α-cristobalite SiO2(101) (4.9 single silanols per nm²) with adsorbed GaBr3, non-dissociative adsorption, θ = 0.61 nm⁻² | r2SCAN+rVV10 (remark: this method missed its lab check; counts from the monomer, though the vapour can be largely dimers) | energy of adsorption, negative when adsorption is favorable: -1.23 eV
Ta(NMe2)5 adsorbed on Si(100)-(2×1), with one Cl on each dimer atom, non-dissociative adsorption, θ = 0.85 nm⁻² | RPBE-D3//r2SCAN+rVV10 (remark: not checked against measurements; the gap nearly closes, so it's sensitive to the cell and method) | energy of adsorption, negative when adsorption is favorable: -0.63 eV
Al(NMe2)3 adsorbed on bare α-Al2O3(0001), coverage 0.73 per nm², intact | r2SCAN+rVV10 (remark: not checked against measurements; partly dissociated, with a bond stretched by over 18%; counts from the monomer, though the vapour can be largely dimers) | energy of adsorption, negative when adsorption is favorable: -6.55 eV
SiH2(NHtBu)2 adsorbed on chlorinated monoclinic HfO2(-111), with 2.3 terminal Cl and 6.9 bridging Cl per nm², non-dissociative adsorption, θ = 0.76 nm⁻² | rev-vdW-DF2//r2SCAN+rVV10 (remark: not checked against measurements) | energy of adsorption, negative when adsorption is favorable: -0.62 eV